Simulation summary

optB88-vdW//rev-vdW-DF2 predicts that the reaction Ni(Me-amd)2(g) + 2 Al(CH3)3(g) → Ni(s) + 2 Al(Me-amd)(CH3)2(g) + C2H6(g) (Me-amd: N,N'-dimethylacetamidinate) (remark: this method missed its lab check, putting depositions too far uphill) has an E_elec(products) − E_elec(reactants) of -4.55 eV, a reaction Gibbs energy at 200 °C with all gaseous species at partial pressures of 1 bar of -4.14 eV, a reaction Gibbs energy at 300 °C with all gaseous species at partial pressures of 1 bar of -4.08 eV and a reaction Gibbs energy at 400 °C with all gaseous species at partial pressures of 1 bar of -4.02 eV.